Relaxed structures from a DFT study of Al on Mg's site in MgZnO2 (Pmc21)

They can include metastable forms and reference structures, such as a clean host or a free molecule. Learned potentials proposed many of the starting structures, and made any amorphous part.

A periodic cell (AlMg15O32Zn16, charge +1), relaxed in r2SCAN with forces of up to 0.16 eV/Å left:
64
Lattice="-6.5291 5.614 5.1527 -6.5291 5.614 -5.1527 -6.5291 -5.614 5.1527" pbc="T T T"
Mg -9.797 4.656 -2.569
Mg -6.527 4.666 -2.589
O -8.151 3.762 -2.004
O -4.901 3.763 -2.006
O -9.784 6.538 -1.986
Mg -9.8 0.954 -0.002
Mg -6.526 0.973 0.009
Mg -3.252 0.953 -0.001
Zn -11.443 3.755 -0.005
Zn -8.152 3.758 -0.008
Zn -4.902 3.758 -0.01
Mg -13.055 6.575 0.002
Mg -9.799 6.573 -0.001
Zn -11.399 9.369 -0.009
O -11.557 1.779 0.535
O -8.18 1.874 0.586
O -4.873 1.875 0.585
O -13.056 4.696 0.618
O -9.811 4.683 0.593
O -6.526 4.72 0.621
O -11.431 7.501 0.587
O -13.056 10.474 0.55
Mg -9.783 -0.957 2.583
Mg -6.526 -0.951 2.563
Zn -14.68 1.858 2.591
Zn -11.428 1.86 2.594
Zn -8.153 1.878 2.578
Zn -4.9 1.878 2.577
Mg -13.055 4.662 2.594
Mg -9.793 4.655 2.57
Mg -6.527 4.662 2.585
Zn -14.686 7.482 2.586
Zn -11.425 7.482 2.585
O -14.689 3.735 3.149
O -8.148 -1.87 3.169
O -4.904 -1.871 3.169
O -13.054 0.912 3.168
O -9.796 0.924 3.169
O -6.526 0.917 3.179
O -11.421 3.737 3.15
O -8.154 3.768 3.17
O -4.898 3.767 3.168
O -16.326 6.525 3.181
O -13.055 6.533 3.187
O -9.784 6.526 3.183
Al -6.521 -4.659 5.141
Zn -8.138 -1.86 5.147
Mg -13.056 0.96 5.133
Zn -14.687 3.744 5.149
Zn -8.183 3.755 5.146
Mg -9.784 0.959 5.154
Zn -11.425 3.743 5.151
O -8.019 -3.839 5.683
O -9.771 -0.932 5.745
O -8.15 1.886 5.741
O -13.056 4.701 5.743
O -14.681 1.852 5.754
O -11.43 1.851 5.756
O -16.317 4.705 5.762
O -9.794 4.704 5.763
Mg -9.787 -0.96 7.722
Zn -14.707 1.875 7.726
Zn -11.407 1.874 7.73
O -13.057 0.919 8.495

A periodic cell (AlMg39O80Zn40, charge +1), relaxed in r2SCAN:
160
Lattice="13.0582 0 0 6.5291 5.614 -10.3053 6.5291 11.228 5.1527" pbc="T T T"
Mg 16.319 4.649 -7.721
Mg 6.529 4.669 -7.725
Mg 9.798 4.651 -7.721
Mg 13.058 4.653 -7.723
Zn 8.146 7.476 -7.689
Zn 11.428 7.492 -7.723
Zn 14.682 7.49 -7.722
Zn 17.961 7.477 -7.69
Mg 9.796 10.273 -7.718
Mg 13.057 10.277 -7.724
Mg 16.317 10.274 -7.718
Mg 19.586 10.277 -7.714
O 17.952 9.354 -7.155
O 21.219 9.353 -7.155
O 6.525 6.527 -7.112
O 9.782 6.534 -7.144
O 13.055 6.529 -7.128
O 16.33 6.532 -7.144
O 11.427 9.369 -7.135
O 14.687 9.368 -7.136
O 16.315 12.147 -7.121
O 19.586 12.145 -7.122
O 22.856 12.146 -7.121
O 13.056 12.15 -7.118
Zn 4.898 3.742 -5.157
Zn 8.16 3.742 -5.157
Mg 9.795 6.568 -5.157
Mg 13.056 6.569 -5.152
Mg 16.318 6.566 -5.156
Zn 14.717 14.983 -5.159
Zn 24.462 14.981 -5.16
Zn 11.43 3.74 -5.149
Zn 14.684 3.739 -5.148
Mg 6.527 6.567 -5.132
Zn 8.165 9.358 -5.147
Zn 11.424 9.359 -5.142
Zn 14.685 9.359 -5.142
Zn 17.944 9.359 -5.146
Mg 13.059 12.188 -5.147
Mg 16.317 12.193 -5.146
Mg 19.588 12.187 -5.149
Mg 22.859 12.194 -5.147
Zn 17.961 14.973 -5.144
Zn 21.214 14.973 -5.147
O 6.529 4.691 -4.553
O 9.796 4.691 -4.556
O 16.319 4.69 -4.556
O 8.164 7.473 -4.569
O 11.424 7.473 -4.566
O 14.689 7.473 -4.566
O 17.949 7.474 -4.569
O 19.585 10.306 -4.565
O 11.439 13.12 -4.559
O 14.68 13.122 -4.56
O 17.953 13.092 -4.561
O 21.223 13.093 -4.562
O 13.059 16.09 -4.59
O 13.057 4.694 -4.545
O 9.793 10.318 -4.547
O 13.056 10.318 -4.543
O 16.318 10.318 -4.548
O 16.32 15.931 -4.538
O 19.588 15.928 -4.54
O 22.858 15.929 -4.54
Zn 4.901 1.866 -2.569
Zn 8.163 1.866 -2.569
Zn 11.41 1.875 -2.572
Zn 14.707 1.873 -2.573
Mg 6.529 4.651 -2.578
Mg 9.793 4.656 -2.581
Mg 13.057 4.662 -2.578
Mg 16.322 4.654 -2.581
Zn 8.16 7.481 -2.574
Zn 11.421 7.484 -2.574
Zn 14.686 7.483 -2.574
Zn 17.946 7.481 -2.574
Mg 9.793 10.268 -2.57
Mg 13.059 10.268 -2.568
Mg 16.324 10.269 -2.571
Mg 19.588 10.261 -2.591
Zn 11.434 13.091 -2.561
Zn 14.694 13.091 -2.561
Zn 17.96 13.091 -2.575
Zn 21.227 13.091 -2.575
O 4.893 3.749 -1.986
O 8.165 3.749 -1.987
O 11.431 3.74 -1.975
O 14.683 3.739 -1.977
O 6.525 6.526 -1.98
O 9.791 6.521 -1.971
O 13.054 6.525 -1.968
O 16.318 6.521 -1.971
O 8.158 9.364 -1.983
O 11.425 9.363 -1.984
O 14.692 9.363 -1.985
O 17.959 9.364 -1.984
O 9.799 12.145 -1.967
O 13.063 12.143 -1.966
O 16.327 12.145 -1.967
O 19.592 12.135 -1.984
O 11.436 14.985 -2.004
O 14.682 14.986 -2.004
O 17.956 14.973 -1.982
O 21.219 14.973 -1.981
Mg 3.251 0.947 0.008
Mg 9.808 0.946 0.009
Al 13.06 0.949 -0.003
Mg 6.53 0.959 0.01
Zn 4.903 3.746 0.001
Zn 8.16 3.746 0
Zn 11.439 3.753 0.003
Zn 14.68 3.755 0.001
Mg 6.53 6.57 -0.005
Mg 9.797 6.561 0.004
Mg 13.059 6.571 0.006
Mg 16.32 6.561 0.003
Zn 8.165 9.355 0.007
Zn 11.431 9.353 0.006
Zn 14.694 9.353 0.006
Zn 17.96 9.355 0.006
Mg 9.794 12.178 0.006
Mg 13.062 12.179 0.008
Mg 16.328 12.178 0.006
Mg 19.59 12.174 -0.025
O 1.491 1.776 0.543
O 11.57 1.774 0.543
O 4.876 1.859 0.589
O 8.185 1.86 0.59
O 3.249 4.669 0.608
O 6.531 4.695 0.605
O 9.812 4.67 0.608
O 13.059 4.683 0.615
O 8.163 7.47 0.592
O 11.426 7.468 0.597
O 14.692 7.468 0.596
O 17.954 7.47 0.592
O 9.796 10.308 0.608
O 13.062 10.306 0.612
O 16.328 10.307 0.608
O 19.591 10.322 0.628
O 11.425 13.089 0.593
O 14.698 13.089 0.593
O 17.974 13.077 0.612
O 21.205 13.076 0.612
Zn 4.897 7.484 2.579
Zn 8.156 7.485 2.579
Zn 11.423 7.485 2.586
Zn 14.69 7.485 2.585
Mg 6.53 10.274 2.587
Mg 9.798 10.269 2.574
Mg 13.059 10.271 2.585
Mg 16.321 10.268 2.574
O 8.155 9.378 3.175
O 11.423 9.369 3.173
O 14.695 9.369 3.171
O 17.963 9.377 3.175
O 9.782 12.142 3.194
O 13.06 12.147 3.189
O 16.338 12.141 3.195
O 19.587 12.143 3.356

A periodic cell (AlMg15O32Zn16, charge +1), relaxed in HSE06:
64
Lattice="-6.5291 5.614 5.1527 -6.5291 5.614 -5.1527 -6.5291 -5.614 5.1527" pbc="T T T"
Mg -9.794 4.659 -2.572
Mg -6.525 4.673 -2.584
O -8.149 3.765 -2.001
O -4.903 3.764 -2
O -9.782 6.541 -1.987
Mg -9.805 0.948 -0.004
Mg -3.246 0.948 -0.004
Mg -6.526 0.971 0.007
Zn -11.445 3.755 -0.007
Zn -8.152 3.753 -0.007
Zn -4.9 3.754 -0.006
Mg -9.797 6.572 0
Zn -11.396 9.365 -0.01
O -11.573 1.774 0.531
O -8.183 1.871 0.585
O -4.869 1.871 0.586
O -13.055 4.697 0.611
O -9.812 4.679 0.589
O -6.526 4.711 0.625
O -11.43 7.501 0.589
O -13.054 10.473 0.552
Mg -9.787 -0.955 2.581
Mg -6.526 -0.95 2.561
Zn -14.679 1.863 2.598
Zn -11.432 1.861 2.596
Zn -8.155 1.877 2.576
Zn -4.897 1.878 2.576
Mg -13.055 4.663 2.59
Mg -9.795 4.656 2.568
Mg -6.526 4.659 2.593
Zn -14.683 7.487 2.584
Zn -11.427 7.486 2.585
O -8.151 -1.867 3.171
O -4.901 -1.867 3.171
O -13.055 0.919 3.176
O -9.8 0.928 3.165
O -6.526 0.921 3.173
O -14.689 3.737 3.153
O -11.422 3.735 3.152
O -8.157 3.764 3.169
O -4.894 3.764 3.171
O -16.323 6.53 3.178
O -13.055 6.536 3.183
O -9.786 6.53 3.178
Al -6.531 -4.669 5.135
Zn -8.137 -1.857 5.145
Mg -13.055 0.955 5.143
Zn -8.184 3.754 5.141
Mg -9.783 0.958 5.152
Mg -6.527 0.964 5.151
Zn -14.685 3.741 5.152
Zn -11.425 3.741 5.151
O -8.013 -3.835 5.689
O -9.77 -0.934 5.742
O -8.151 1.889 5.741
O -13.055 4.698 5.74
O -14.681 1.851 5.762
O -11.429 1.852 5.759
O -16.317 4.699 5.758
O -9.793 4.699 5.758
Mg -9.787 -0.958 7.721
Zn -14.707 1.88 7.733
Zn -11.402 1.881 7.73
O -13.052 0.923 8.494

A periodic cell (AlMg15O32Zn16, net moment 1 μB), relaxed in HSE06:
64
Lattice="-6.5291 5.614 5.1527 -6.5291 5.614 -5.1527 -6.5291 -5.614 5.1527" pbc="T T T"
Mg -9.794 4.659 -2.571
Mg -6.526 4.673 -2.583
O -8.149 3.763 -2.003
O -4.903 3.762 -2.004
O -9.783 6.538 -1.984
Mg -9.804 0.949 -0.004
Mg -3.248 0.949 -0.004
Mg -6.526 0.97 0.006
Zn -11.444 3.756 -0.007
Zn -8.153 3.757 -0.007
Zn -4.899 3.757 -0.007
Mg -9.797 6.571 0
Zn -11.398 9.37 -0.009
O -11.569 1.775 0.531
O -8.181 1.872 0.583
O -4.87 1.872 0.582
O -13.055 4.702 0.612
O -9.811 4.684 0.592
O -6.526 4.714 0.626
O -11.43 7.501 0.586
O -13.055 10.478 0.556
Mg -9.787 -0.955 2.582
Mg -6.526 -0.95 2.562
Zn -14.678 1.86 2.596
Zn -11.432 1.86 2.595
Zn -8.156 1.875 2.574
Zn -4.896 1.875 2.574
Mg -13.055 4.663 2.588
Mg -9.794 4.656 2.568
Mg -6.526 4.657 2.591
Zn -14.684 7.484 2.583
Zn -11.426 7.484 2.583
O -8.151 -1.868 3.168
O -4.901 -1.868 3.168
O -13.055 0.916 3.181
O -9.799 0.924 3.169
O -6.526 0.918 3.174
O -14.688 3.737 3.151
O -11.422 3.737 3.151
O -8.157 3.763 3.169
O -4.895 3.763 3.169
O -16.324 6.527 3.18
O -13.055 6.533 3.184
O -9.787 6.527 3.18
Al -6.527 -4.667 5.137
Zn -8.137 -1.858 5.145
Mg -13.055 0.956 5.145
Mg -6.526 0.964 5.15
Zn -8.183 3.756 5.144
Mg -9.784 0.957 5.153
Zn -14.684 3.744 5.151
Zn -11.426 3.744 5.151
O -8.013 -3.837 5.685
O -9.77 -0.93 5.744
O -8.152 1.888 5.739
O -13.055 4.703 5.744
O -14.682 1.854 5.758
O -11.428 1.854 5.757
O -16.316 4.703 5.761
O -9.794 4.703 5.761
Mg -9.787 -0.958 7.721
Zn -14.705 1.875 7.731
Zn -11.405 1.876 7.731
O -13.055 0.914 8.498

A periodic cell (AlMg15O32Zn16, charge +1), relaxed in DD-RSH-CAM with forces of up to 0.14 eV/Å left:
64
Lattice="-6.5291 5.614 5.1527 -6.5291 5.614 -5.1527 -6.5291 -5.614 5.1527" pbc="T T T"
Mg -9.793 4.669 -2.573
Mg -6.525 4.686 -2.577
O -8.147 3.769 -2.007
O -4.905 3.768 -2.007
O -9.779 6.543 -1.98
Mg -9.805 0.936 -0.005
Mg -3.247 0.936 -0.006
Mg -6.526 0.959 0.005
Zn -11.447 3.758 -0.01
Zn -8.154 3.753 -0.008
Zn -4.898 3.753 -0.007
Mg -9.795 6.563 0.002
Zn -11.397 9.367 -0.013
O -11.581 1.768 0.523
O -8.184 1.865 0.578
O -4.868 1.865 0.578
O -13.055 4.698 0.614
O -9.812 4.677 0.594
O -6.526 4.706 0.633
O -11.429 7.497 0.581
O -13.054 10.479 0.557
Mg -9.789 -0.945 2.581
Mg -6.526 -0.941 2.565
Zn -14.676 1.862 2.6
Zn -11.436 1.86 2.596
Zn -8.157 1.874 2.573
Zn -4.894 1.875 2.573
Mg -13.055 4.672 2.588
Mg -9.797 4.665 2.569
Mg -6.526 4.66 2.596
Zn -14.683 7.487 2.581
Zn -11.427 7.486 2.582
O -14.688 3.741 3.148
O -11.423 3.738 3.147
O -8.153 -1.862 3.164
O -4.899 -1.862 3.165
O -13.056 0.923 3.188
O -9.803 0.931 3.171
O -6.525 0.924 3.177
O -8.16 3.766 3.163
O -4.892 3.766 3.165
O -16.324 6.534 3.183
O -13.056 6.538 3.186
O -9.786 6.533 3.182
Al -6.532 -4.677 5.136
Zn -8.135 -1.853 5.142
Mg -6.527 0.958 5.15
Zn -8.183 3.756 5.138
Mg -13.055 0.945 5.15
Mg -9.784 0.949 5.154
Zn -14.684 3.743 5.152
Zn -11.426 3.744 5.151
O -8.006 -3.839 5.682
O -9.77 -0.936 5.748
O -8.152 1.886 5.734
O -13.055 4.696 5.749
O -14.68 1.848 5.76
O -11.429 1.849 5.756
O -16.319 4.696 5.763
O -9.792 4.696 5.762
Mg -9.785 -0.949 7.722
Zn -14.706 1.879 7.736
Zn -11.402 1.88 7.732
O -13.051 0.919 8.506

A periodic cell (AlMg15O32Zn16, net moment 1 μB), relaxed in DD-RSH-CAM:
64
Lattice="-6.5291 5.614 5.1527 -6.5291 5.614 -5.1527 -6.5291 -5.614 5.1527" pbc="T T T"
Mg -9.793 4.668 -2.571
Mg -6.526 4.686 -2.579
O -8.148 3.768 -2.009
O -4.905 3.768 -2.009
O -9.781 6.54 -1.979
Mg -9.803 0.937 -0.005
Mg -3.249 0.936 -0.005
Mg -6.526 0.958 0.004
Zn -11.445 3.759 -0.009
Zn -8.155 3.755 -0.007
Zn -4.898 3.755 -0.008
Mg -9.795 6.563 0.001
Zn -11.398 9.371 -0.011
O -11.575 1.769 0.524
O -8.182 1.865 0.576
O -4.87 1.865 0.576
O -13.055 4.702 0.615
O -9.811 4.682 0.597
O -6.526 4.709 0.632
O -11.429 7.497 0.579
O -13.055 10.484 0.559
Mg -9.788 -0.945 2.582
Mg -6.526 -0.941 2.566
Zn -14.675 1.86 2.597
Zn -11.435 1.86 2.596
Zn -8.158 1.873 2.572
Zn -4.894 1.873 2.572
Mg -13.055 4.671 2.586
Mg -9.796 4.665 2.569
Mg -6.526 4.658 2.593
Zn -14.684 7.484 2.581
Zn -11.427 7.484 2.581
O -14.687 3.742 3.147
O -11.423 3.741 3.147
O -8.153 -1.862 3.163
O -4.899 -1.862 3.163
O -13.055 0.919 3.191
O -9.801 0.927 3.174
O -6.526 0.922 3.177
O -8.159 3.766 3.164
O -4.893 3.766 3.164
O -16.324 6.53 3.184
O -13.055 6.535 3.187
O -9.786 6.531 3.184
Al -6.527 -4.673 5.138
Zn -8.135 -1.854 5.143
Mg -6.526 0.958 5.149
Zn -8.183 3.757 5.142
Mg -13.055 0.946 5.151
Mg -9.786 0.949 5.154
Zn -14.684 3.746 5.151
Zn -11.426 3.746 5.151
O -8.007 -3.843 5.678
O -9.771 -0.932 5.75
O -8.152 1.884 5.732
O -14.681 1.85 5.755
O -11.429 1.85 5.755
O -16.318 4.699 5.765
O -13.055 4.7 5.752
O -9.792 4.699 5.765
Mg -9.785 -0.949 7.722
Zn -14.704 1.876 7.734
Zn -11.406 1.876 7.734
O -13.055 0.911 8.509
